N12-SX run on cadmium metagermanate [C2/c, #15], (001) face, 5.3-Å-thick slab finished: ionization potential = 7.05 eV
r²SCAN+D3(BJ) run on SnGeBi4Te8 [Cm], sheet, 1 layer (remark: doubtful) finished: ionization potential = 5.25 eV
DFT (LDA) run on GaAlSe3 [R3c, #161], (11-20) face, 12.9-Å-thick slab (remark: doubtful: the cells may differ in a second way, such as a distortion that only some of them made, so their differences needn't come from the stated change) finished: ionization potential = 6.25 eV
TASK run on germanium(II) iodide [P-3m1, #164], two-dimensional crystal, 1 ML finished: ionization potential = 6.04 eV
DFT-PBEsol run on TiSi3C4 [Cm], (010) surface, 7.8 Å film finished: ionization potential = 4.91 eV
AM05 run on plumbic oxide [Pnma, #62], (001) face, 8.5-Å-thick slab (remark: doubtful: the cells may differ in a second way, such as a distortion that only some of them made, so their differences needn't come from the stated change) finished: ionization potential = 7.76 eV
DFT-PBEsol run on SrV3O8 [C2/m, #12], (110) face, 9.3-Å-thick slab finished: ionization potential = 4.97 eV
DFT-HSE06 run on Cs2FeF6 [P-3m1], (11-20) surface, 6.1 Å film finished: ionization potential = 7.55 eV
SCAN+rVV10 run on ZnIn4P4S [R3m], (11-20) surface, 6.2 Å film finished: ionization potential = 5.49 eV
DFT-r2SCAN run on Sn2PtS6, neutral tin-on-sulfur antisite defect (next to 3 Sn) in a sheet, periodic cell with 27 atoms (remark: doubtful) finished: ionization potential = 5.97 eV
DFT-PBEsol run on wurtsalt ZnZrN2, (11-20) face, 9.8-Å-thick slab finished: ionization potential = 4.44 eV
rVV10 run on CoI3 [R-3, #148], two-dimensional crystal, 1 ML finished: ionization potential = 5.56 eV
HISS run on LaAgF4 [P4/mmm, #123], (101) face, 9.9-Å-thick slab finished: ionization potential = 8.10 eV
r²SCAN+D4 run on Mg2CuInS4 [I-42m, #121], (100) face, 8.4-Å-thick slab finished: ionization potential = 5.17 eV
DFT-r2SCAN run on Rb2ZrCl4Br2 [C2/m, #12], (010) face, 14.5-Å-thick slab finished: ionization potential = 7.28 eV
DFT-HSE06 run on Ba2Sr2P2O [I4/mmm, #139], (100) face, 4.8-Å-thick slab finished: ionization potential = 2.47 eV
DFT-PBEsol run on Ga3BN3P [P3m1, #156], (11-20) face, 4.8-Å-thick slab finished: ionization potential = 5.44 eV
DFT-r2SCAN run on antifluorite Li2S [Fm-3m], (110) surface, 10.1 Å film finished: ionization potential = 5.68 eV
AM05 run on CsKNa2Te2 [P-3m1, #164], (10-10) face, 13.9-Å-thick slab finished: ionization potential = 3.65 eV
DFT-HSE06 run on MoO2, (111) film, about 8 Å thick finished: ionization potential = 5.99 eV
DFT-r2SCAN run on RaBe2P2 [I4/mmm, #139], (100) face, 7.5-Å-thick slab finished: ionization potential = 4.15 eV
SOGGA run on ZrGe2O6, (10-11)-oriented slab, ~12 Å thick, indexed on the ordered crystal's axes, outermost O replaced by Se finished: ionization potential = 6.03 eV
DFT (LDA) run on Mo2STe3 [C2/m, #12], two-dimensional crystal, 1 ML (remark: doubtful) finished: ionization potential = 5.46 eV
DFT (LDA) run on Cu2ZnGeS2Se2 [Pmn21, #31], (010) face, 13.2-Å-thick slab finished: ionization potential = 5.15 eV